Calculated properties

| formula | case | method | remark | result |
|---|---|---|---|---|
| free pair of neutral chromium and copper atoms | lowest-energy state found, with respect to the isolated atoms | scalar-relativistic Hartree-Fock | not checked against measurements | interaction energy (1.2 Å apart) 33.97 eV; interaction energy (1.3 Å apart) 22.64 eV; interaction energy (1.4 Å apart) 15.55 eV; interaction energy (1.5 Å apart) 10.80 eV; interaction energy (1.6 Å apart) 7.346 eV; interaction energy (1.8 Å apart) 3.402 eV |
| free pair of neutral yttrium and mercury atoms | lowest-energy state found, with respect to the isolated atoms | scalar-relativistic LDA | not checked against measurements | interaction energy (0.35 Å apart) 10514.0 eV; interaction energy (0.4 Å apart) 7243.0 eV; interaction energy (0.45 Å apart) 5077.0 eV; interaction energy (0.5 Å apart) 3610.0 eV; interaction energy (0.6 Å apart) 1963.6 eV; interaction energy (0.7 Å apart) 1148.4 eV |
| free pair of neutral vanadium and gold atoms | lowest-energy state found, with respect to the isolated atoms | scalar-relativistic LDA | not checked against measurements | interaction energy (1.3 Å apart) 36.23 eV; interaction energy (1.4 Å apart) 22.07 eV; interaction energy (1.5 Å apart) 12.91 eV; interaction energy (1.6 Å apart) 6.926 eV; interaction energy (1.8 Å apart) 0.478 eV; interaction energy (2 Å apart) -2.189 eV |
| free pair of neutral sulfur and molybdenum atoms | lowest-energy state found, with respect to the isolated atoms | scalar-relativistic ωB97M-V | not checked against measurements | interaction energy (0.2 Å apart) 12034.7 eV; interaction energy (0.25 Å apart) 7366.4 eV; interaction energy (0.3 Å apart) 4835.3 eV; interaction energy (0.35 Å apart) 3367.6 eV; interaction energy (0.4 Å apart) 2398.4 eV; interaction energy (0.45 Å apart) 1707.8 eV |
| free pair of neutral boron and osmium atoms | lowest-energy state found, with respect to the isolated atoms | scalar-relativistic r²SCAN | not checked against measurements; lacks spin-orbit coupling, which matters here | interaction energy (0.7 Å apart) 188.8 eV; interaction energy (0.8 Å apart) 110.1 eV; interaction energy (0.9 Å apart) 64.55 eV; interaction energy (1 Å apart) 37.42 eV; interaction energy (1.1 Å apart) 20.11 eV; interaction energy (1.2 Å apart) 9.608 eV |
| free pair of neutral helium and zinc atoms | lowest-energy state found, with respect to the isolated atoms | scalar-relativistic MP2 | not checked against measurements | interaction energy (2 Å apart) 0.674 eV; interaction energy (2.2 Å apart) 0.399 eV; interaction energy (2.4 Å apart) 0.230 eV; interaction energy (2.6 Å apart) 0.128 eV; interaction energy (2.8 Å apart) 0.069 eV; interaction energy (3 Å apart) 0.035 eV |
| free pair of neutral magnesium and thallium atoms | lowest-energy state found, with respect to the isolated atoms | scalar-relativistic CCSD(T) | not checked against measurements | interaction energy (0.45 Å apart) 2007.0 eV; interaction energy (0.5 Å apart) 1461.7 eV; interaction energy (0.6 Å apart) 817.2 eV; interaction energy (0.7 Å apart) 489.5 eV |
| an isolated pair of neutral He and Se atoms | lowest electronic state found, relative to the separate atoms | scalar-relativistic MP2 | not checked against measurements | interaction energy (0.07 Å apart) 8232.3 eV; interaction energy (0.1 Å apart) 4822.7 eV; interaction energy (0.125 Å apart) 3360.3 eV; interaction energy (0.15 Å apart) 2442.7 eV; interaction energy (0.2 Å apart) 1394.4 eV; interaction energy (0.25 Å apart) 860.8 eV |
| free pair of neutral lithium and lead atoms | lowest-energy state found, with respect to the isolated atoms | scalar-relativistic Hartree-Fock | not checked against measurements; lacks spin-orbit coupling, which matters here | interaction energy (2.2 Å apart) -0.455 eV |
| an isolated pair of neutral Nb and Cs atoms | lowest electronic state found, relative to the separate atoms | scalar-relativistic CCSD(T) | not checked against measurements | interaction energy (0.35 Å apart) 8600.5 eV; interaction energy (0.4 Å apart) 5920.4 eV; interaction energy (0.45 Å apart) 4264.8 eV; interaction energy (0.5 Å apart) 3175.6 eV; interaction energy (0.6 Å apart) 1828.0 eV; interaction energy (0.7 Å apart) 1065.9 eV |
| free pair of neutral helium and nickel atoms | lowest-energy state found, with respect to the isolated atoms | scalar-relativistic CCSD(T) | not checked against measurements | interaction energy (0.05 Å apart) 11066.2 eV; interaction energy (0.07 Å apart) 6963.5 eV; interaction energy (0.1 Å apart) 4096.4 eV; interaction energy (0.125 Å apart) 2874.4 eV; interaction energy (0.15 Å apart) 2114.5 eV; interaction energy (0.2 Å apart) 1234.8 eV |
| free pair of neutral titanium and antimony atoms | lowest-energy state found, with respect to the isolated atoms | scalar-relativistic CCSD(T) | not checked against measurements | interaction energy (0.7 Å apart) 612.8 eV; interaction energy (0.8 Å apart) 381.5 eV; interaction energy (0.9 Å apart) 250.4 eV; interaction energy (1 Å apart) 168.6 eV; interaction energy (1.1 Å apart) 113.8 eV; interaction energy (1.2 Å apart) 75.97 eV |
| an isolated pair of neutral Na and Pb atoms | lowest electronic state found, relative to the separate atoms | scalar-relativistic LDA | not checked against measurements; lacks spin-orbit coupling, which matters here | interaction energy (2.6 Å apart) -1.175 eV |
| free pair of neutral rhodium and lanthanum atoms | lowest-energy state found, with respect to the isolated atoms | scalar-relativistic r²SCAN | not checked against measurements; r2SCAN's free La atom has a configuration that isn't the lowest in CCSD(T) | interaction energy (1.1 Å apart) 152.6 eV; interaction energy (1.2 Å apart) 90.93 eV; interaction energy (1.3 Å apart) 53.14 eV; interaction energy (1.4 Å apart) 29.74 eV; interaction energy (1.5 Å apart) 15.12 eV; interaction energy (1.6 Å apart) 5.990 eV |
| free pair of neutral hydrogen and sodium atoms | lowest-energy state found, with respect to the isolated atoms | scalar-relativistic MP2 | not checked against measurements | interaction energy (1.2 Å apart) 1.014 eV; interaction energy (1.3 Å apart) 0.026 eV; interaction energy (1.4 Å apart) -0.666 eV |
| an isolated pair of neutral K and Rh atoms | lowest electronic state found, relative to the separate atoms | scalar-relativistic PBE0 | not checked against measurements | interaction energy (0.25 Å apart) 9002.4 eV; interaction energy (0.3 Å apart) 5994.9 eV; interaction energy (0.35 Å apart) 4102.2 eV; interaction energy (0.4 Å apart) 2851.7 eV; interaction energy (0.45 Å apart) 2049.8 eV; interaction energy (0.5 Å apart) 1512.5 eV |
| free pair of neutral hydrogen and gold atoms | lowest-energy state found, with respect to the isolated atoms | scalar-relativistic r²SCAN | not checked against measurements | interaction energy (1.3 Å apart) -2.600 eV |
| free pair of neutral barium and lutetium atoms | lowest-energy state found, with respect to the isolated atoms | scalar-relativistic Hartree-Fock | not checked against measurements | interaction energy (2.6 Å apart) 1.276 eV; interaction energy (2.8 Å apart) 0.363 eV |
| free pair of neutral platinum and bismuth atoms | lowest-energy state found, with respect to the isolated atoms | scalar-relativistic Hartree-Fock | not checked against measurements | interaction energy (0.45 Å apart) 8370.3 eV; interaction energy (0.5 Å apart) 5835.8 eV; interaction energy (0.6 Å apart) 3088.8 eV; interaction energy (0.7 Å apart) 1758.2 eV; interaction energy (0.8 Å apart) 1042.4 eV; interaction energy (0.9 Å apart) 640.0 eV |
| an isolated pair of neutral Ti and W atoms | lowest electronic state found, relative to the separate atoms | scalar-relativistic CCSD(T) | not checked against measurements; lacks spin-orbit coupling, which matters here; less sure, as one determinant describes the pair poorly | interaction energy (1.6 Å apart) 1.687 eV; interaction energy (1.8 Å apart) -1.714 eV; interaction energy (2 Å apart) -1.978 eV |
| free pair of neutral argon and rubidium atoms | lowest-energy state found, with respect to the isolated atoms | scalar-relativistic ωB97M-V | not checked against measurements | interaction energy (3 Å apart) 0.194 eV; interaction energy (3.25 Å apart) 0.096 eV; interaction energy (3.5 Å apart) 0.056 eV |
| free pair of neutral molybdenum and rhenium atoms | lowest-energy state found, with respect to the isolated atoms | scalar-relativistic LDA | not checked against measurements | interaction energy (0.8 Å apart) 625.9 eV; interaction energy (0.9 Å apart) 366.8 eV; interaction energy (1 Å apart) 215.9 eV |
| free pair of neutral titanium and vanadium atoms | lowest-energy state found, with respect to the isolated atoms | scalar-relativistic PBE0 | not checked against measurements | interaction energy (1.1 Å apart) 33.51 eV; interaction energy (1.2 Å apart) 18.72 eV; interaction energy (1.3 Å apart) 9.659 eV; interaction energy (1.4 Å apart) 4.039 eV; interaction energy (1.5 Å apart) 1.011 eV; interaction energy (1.6 Å apart) -0.420 eV |
| an isolated pair of neutral Be and Pt atoms | lowest electronic state found, relative to the separate atoms | scalar-relativistic MP2 | not checked against measurements; lacks spin-orbit coupling, which matters here | interaction energy (0.7 Å apart) 164.4 eV; interaction energy (0.8 Å apart) 98.59 eV; interaction energy (0.9 Å apart) 59.31 eV; interaction energy (1 Å apart) 34.80 eV; interaction energy (1.1 Å apart) 19.60 eV; interaction energy (1.2 Å apart) 10.16 eV |
| free pair of neutral phosphorus and gallium atoms | lowest-energy state found, with respect to the isolated atoms | scalar-relativistic PBE0 | not checked against measurements | interaction energy (1.8 Å apart) -0.138 eV; interaction energy (2 Å apart) -1.661 eV |
| free pair of neutral copper and bismuth atoms | lowest-energy state found, with respect to the isolated atoms | scalar-relativistic PBE0 | not checked against measurements | interaction energy (0.35 Å apart) 8419.2 eV; interaction energy (0.4 Å apart) 5790.0 eV; interaction energy (0.45 Å apart) 4102.4 eV; interaction energy (0.5 Å apart) 2944.6 eV; interaction energy (0.6 Å apart) 1553.8 eV; interaction energy (0.7 Å apart) 872.1 eV |
| an isolated pair of neutral Nb and Tc atoms | lowest electronic state found, relative to the separate atoms | scalar-relativistic r²SCAN | not checked against measurements | interaction energy (0.3 Å apart) 10523.3 eV; interaction energy (0.35 Å apart) 7154.5 eV; interaction energy (0.4 Å apart) 5077.3 eV; interaction energy (0.45 Å apart) 3559.2 eV; interaction energy (0.5 Å apart) 2561.5 eV; interaction energy (0.6 Å apart) 1439.7 eV |
| free pair of neutral neon and krypton atoms | lowest-energy state found, with respect to the isolated atoms | scalar-relativistic CCSD(T) | the same calculation in r2SCAN missed its lab check on noble gases' repulsion below 80 eV | interaction energy (1 Å apart) 64.76 eV; interaction energy (1.1 Å apart) 44.52 eV; interaction energy (1.2 Å apart) 31.94 eV; interaction energy (1.3 Å apart) 23.48 eV; interaction energy (1.4 Å apart) 17.31 eV; interaction energy (1.5 Å apart) 12.62 eV |
| an isolated pair of neutral Na and Hf atoms | lowest electronic state found, relative to the separate atoms | scalar-relativistic Hartree-Fock | not checked against measurements | interaction energy (0.25 Å apart) 7562.4 eV; interaction energy (0.3 Å apart) 4844.9 eV; interaction energy (0.35 Å apart) 3206.2 eV; interaction energy (0.4 Å apart) 2212.4 eV; interaction energy (0.45 Å apart) 1578.5 eV; interaction energy (0.5 Å apart) 1149.7 eV |
| free pair of neutral argon atoms | lowest-energy state found, with respect to the isolated atoms | scalar-relativistic Hartree-Fock | the same calculation in r2SCAN missed its lab check on noble gases' repulsion below 80 eV | interaction energy (1 Å apart) 98.68 eV; interaction energy (1.1 Å apart) 68.38 eV; interaction energy (1.2 Å apart) 49.71 eV; interaction energy (1.3 Å apart) 37.93 eV; interaction energy (1.4 Å apart) 29.34 eV; interaction energy (1.5 Å apart) 23.13 eV |
| an isolated pair of neutral Si and I atoms | lowest electronic state found, relative to the separate atoms | scalar-relativistic PBE0 | not checked against measurements | interaction energy (1.2 Å apart) 63.06 eV; interaction energy (1.3 Å apart) 43.24 eV; interaction energy (1.4 Å apart) 28.93 eV; interaction energy (1.5 Å apart) 18.62 eV; interaction energy (1.6 Å apart) 11.29 eV; interaction energy (1.8 Å apart) 2.655 eV |
| free pair of neutral silver and cadmium atoms | lowest-energy state found, with respect to the isolated atoms | scalar-relativistic CCSD(T) | not checked against measurements | interaction energy (1.6 Å apart) 19.80 eV; interaction energy (1.8 Å apart) 7.850 eV; interaction energy (2 Å apart) 2.799 eV; interaction energy (2.2 Å apart) 0.715 eV; interaction energy (2.4 Å apart) -0.083 eV; interaction energy (2.6 Å apart) -0.330 eV |